Formula, Case, Method, Remark, Reverse barrier from an intermediate [eV]
"Si0.5Ge0.5(100)-(2×1) surface, each dimer atom capped by one H", "etch step (*Ge)2(*SiH)GeH + H2O2(g) → (*Ge)(*SiH)GeH(OH) + *Ge(OH) (H2O2 breaking the Ge-Ge back bond), 1.22 nm^2 surface supercell", RPBE//r2SCAN+rVV10, r2SCAN+rVV10 missed its lab check on barriers; a higher saddle may lie on the way; a lower path may exist; a structure isn't fully relaxed; one random arrangement of the alloy; other bonds change too; the etchant has already bound at the start; the saddle covers only part of the step; the saddle may be that of another motion, 4.90